Computed values

SrIrZnGa in R3m / r2SCAN / energy width ΔE of the hyperbolic window: 0.00 eV / average interband ε₂ between 800 and 2500 nm: 23
ScVFe in Imma / r2SCAN / energy width ΔE of the hyperbolic window: 0.00 eV / average interband ε₂ between 800 and 2500 nm: 44
Y₃Mg₃RhGa₂ in P-62m / r2SCAN / energy width ΔE of the hyperbolic window: 0.00 eV / average interband ε₂ between 800 and 2500 nm: 29
Hg₃Tl₄S₂ in C2/m / r²SCAN+rVV10 / energy width ΔE of the hyperbolic window: 0.00 eV / average interband ε₂ between 800 and 2500 nm: 6.3
LaCuZn2Al in Imm2 / r2SCAN / energy width ΔE of the hyperbolic window: 0.00 eV / average interband ε₂ between 800 and 2500 nm: 37
Ni9GaAs2 in P4/mmm / r2SCAN / energy width ΔE of the hyperbolic window: 0.00 eV / average interband ε₂ between 800 and 2500 nm: 52
LaIrPtAl₂ in P4/nmm / r2SCAN / energy width ΔE of the hyperbolic window: 0.00 eV / average interband ε₂ between 800 and 2500 nm: 33
BaAlGeF in P4/nmm / r2SCAN / energy width ΔE of the hyperbolic window: 0.15 eV / average interband ε₂ between 800 and 2500 nm: 2.1
Pd₃AgZn₁₂ in P4/mmm / r2SCAN / energy width ΔE of the hyperbolic window: 0.00 eV / average interband ε₂ between 800 and 2500 nm: 14
Ni₃In₄ in C2/m / r2SCAN / energy width ΔE of the hyperbolic window: 0.00 eV / average interband ε₂ between 800 and 2500 nm: 31
Fe₃Zn₅ in Cmmm / r2SCAN / energy width ΔE of the hyperbolic window: 0.00 eV / average interband ε₂ between 800 and 2500 nm: 26
Mg3Pt2In in Cmmm / r2SCAN / energy width ΔE of the hyperbolic window: 0.00 eV / average interband ε₂ between 800 and 2500 nm: 44